Calculated properties

We ran PBE0-D3(BJ) on the gas-phase reaction WF2Cl4 → WFCl4 + F and found that its reactant W-F distance to the leaving group is 1.840 Å, its total Wiberg-Mayer bond order to the leaving ligand is 0.82, its compliance-based force constant of the bond that breaks is 468 N/m, its Σq_Bader over the atoms of the leaving ligand, reactant state is -0.60 e and its electronic dissociation energy to unrelaxed fragments is 506 kJ mol⁻¹.